First-principles data

When a (110) film of ThSb (about 11 Å thick) is calculated with r²SCAN, the work function is 3.5 eV.